First-principles data

## interstitial H near the interface of amorphous Y2O3 on amorphous SiO2, 5.6 Å into the amorphous Y2O3 from interface 2, bonded to 1 O + 1 Y at charge +1, bonded to 4 Y at charge -2
HSE results
remark: one site in one model; a metastable level; the H stays a proton, with its electrons on the stack's own atoms; this method missed its lab check; includes rebonding
unrelaxed trap level (+1 → 0, initial-state geometry) above the valence band top of amorphous Y2O3: 5.19 eV
energy gained by relaxing the defect in charge state 0 from the geometry of charge state +1: 1.34 eV
unrelaxed trap level (0 → +1, initial-state geometry) above the valence band top of amorphous Y2O3: 2.55 eV
energy gained by relaxing the defect in charge state +1 from the geometry of charge state 0: 1.31 eV
ΔQ (+1/0): 5.9 amu^½ Å